Simulation summary

Formula	Case	Theory	Remark	Result
amorphous InGaZnO4 cooled from the melt at 270 K/ps	Zn atom (neighbours O at 1.93, 1.94, 1.97 and 2.11 Å; nearest metal Ga at 3.08 Å; 2.49 Å from the defect) at interstitial H (charge +1; as a hydroxyl; nearest metals Zn at 2.5 Å, Zn at 2.5 Å, In at 2.7 Å, Ga at 3.0 Å and Ga at 3.0 Å)	r²SCAN ΔSCF	not checked against measurements; a learned potential made the glass; without the cell's charged background, about 0.2 eV higher per unit of positive charge	EB(Zn 2p) − ⟨EB(Zn 2p, defect-free film)⟩ 0.44 eV
SiMe3(NMe2) adsorbed on hydroxylated monoclinic HfO2(001), with 7.6 bridging OH per nm²	coverage 0.95 per nm², intact	RPA@PBEsol//r²SCAN+rVV10	not checked against measurements	adsorbate binding energy Eb (more negative = stronger binding) -0.70 eV